DFT results

- diyttrium trisulfide (Y$_{2}$S$_{3}$) in #12: TM theoretical band gap 1.68 eV [expt.: Y2S3 (monoclinic, P21/m): band gap = 2.58 eV]
- MoSnS4 in I-4: hybrid DFT (HSE06) theoretical band gap 0.27 eV
- 2H-ScCuO2 in P63/mmc, at 7.5 GPa: mBJ theoretical band gap 2.47 eV [expt.: ScCuO2 (phase not stated) at ambient pressure: optical gap = 3.3 eV]
- ScCdGa in P-6m2, on the lattice of ScAgGa: vdW-DF2 theoretical band gap 0.00 eV
- FrAu$_{2}$CuSe$_{2}$ in #12, at the lattice parameters of FrAu$_{2}$CuS$_{2}$: HISS theoretical band gap 2.20 eV
- In$_{2}$TiCl$_{6}$ in #12: optB88-vdW theoretical band gap 1.36 eV
- cadmium(II) telluride (CdTe) in #194: DFT (PBEsol) theoretical band gap 0.00 eV [expt.: CdTe (F-43m): band gap = 1.56 eV (0 K)]
- SnGeTe$_{2}$ in #123: DFT (LDA) theoretical band gap 0.00 eV
- Mo$_{3}$Rh in #223: PBEsol+DMFT theoretical band gap 0.00 eV
- lithium scandium oxide (LiScO$_{2}$) in #122: hybrid DFT (HSE06) theoretical band gap 6.29 eV
- TiTeHI in #160, at the lattice parameters of TiSeHI: HSE06+D3 theoretical band gap 1.34 eV
- BaSr$_{2}$TiSn$_{2}$O$_{9}$ in #156: DD-RSH-CAM theoretical band gap 6.00 eV
- Ta2Si3C4Ge in I-4m2, -4.5% biaxial strain in the (110) plane, other dimensions held: optB88-vdW theoretical band gap 0.00 eV
- yttrium sesquioxide (Y$_{2}$O$_{3}$) in #60, under 5 GPa pressure: DD-r2SCANH theoretical band gap 7.17 eV [expt.: Y2O3 (cubic, Ia-3) at ambient pressure: band gap = 5.6 eV]
- WMo$_{2}$S$_{2}$Se$_{4}$ in #8, +2.4% axial strain in the [010] direction: HISS+SOC theoretical band gap 1.32 eV
- alpha-calcium difluoride: evGW0@r2SCAN theoretical band gap 11.25 eV [expt.: band gap = 11.92 eV]